DFT results

Si-terminated bare CoSi2(111) surface (outermost trilayer Si-Co-Si), W atom (bonded to 5 Cl, and to Co and 2 Si of the surface) of intact adsorbed WCl5, θ = 0.91 nm⁻² by RPBE ΔSCF on r2SCAN+rVV10 geometries (remark: not checked against measurements; may be in another magnetic state; at best metastable, as a reacted form is lower; less sure for a transition metal in a compound) => core-level W 4f7/2 binding-energy shift (relative to W bonded to 6 F in gaseous WF6, after adding the adsorbate-free surface's work function) -8.01 eV
clean amorphous Al2O3 surface, W atom (in F5W; bonded to 5 F, and to 2 O of the surface) of reacted WF6 (split into F5W (on Al and O) and F (on Al)), θ = 0.90 nm⁻² by HSE06 ΔSCF on r2SCAN+rVV10 geometries (remark: not checked against measurements; one small patch, and a learned potential made the glass; other products may be lower; less sure, as electrons probably drifted into a level that the hole pulls down; less sure for a transition metal in a compound) => core-level W 4f7/2 binding-energy shift (relative to W bonded to 6 F in gaseous WF6) -2.56 eV
bare Co(0001) slab, W atom (bonded to 5 Cl, and to 4 Co of the surface) of intact adsorbed WCl5, θ = 1.19 nm⁻² by PBEsol ΔSCF on r2SCAN+rVV10 geometries (remark: not checked against measurements; about the mean of a spin-split line; less sure for a transition metal in a compound) => core-level W 4f7/2 binding-energy shift (relative to W bonded to 6 F in gaseous WF6, after adding the adsorbate-free surface's work function) -7.90 eV
bare Pt(111), W atom (in Cl3W; bonded to 3 Cl, and to 3 Pt of the surface) of the adsorbed product of the step WCl4* → WCl3* + Cl* (earlier: WCl5 dissociates at its bond to Cl), coverage 0.94 per nm² by PBEsol ΔSCF on r2SCAN+rVV10 geometries (remark: not checked against measurements; the program warned about the relaxation's electronic state; the product may have lower forms; less sure for a transition metal in a compound) => core-level W 4f7/2 binding-energy shift (relative to W bonded to 6 F in gaseous WF6, after adding the adsorbate-free surface's work function) -6.37 eV